Computed values

near-interface oxygen vacancy in a-Al2O3/a-InGa3Zn2O8 (at a depth of 0.4 Å in amorphous Al2O3 from interface 2) was studied in DFT (r2SCAN) (remark: one site in one model; one charge is only metastable; includes a wider rearrangement of the stack; a lower structure may be missing; the same calculation in HSE06 missed its lab check), where its +2/+1 trap level above the valence band edge of amorphous InGa3Zn2O8 equals 3.32 eV.

an O vacancy near the interface of amorphous HfO2 on amorphous InGa3Zn2O8 (2.0 Å into the amorphous HfO2 from interface 2, at a site bonded to 3 Hf) was studied in HISS (remark: one site in one model; one charge is only metastable; not converged with the cell's size; a lower structure may be missing; the same calculation in HSE06 missed its lab check), where its +2/+1 trap level above the valence band edge of amorphous InGa3Zn2O8 equals 4.53 eV.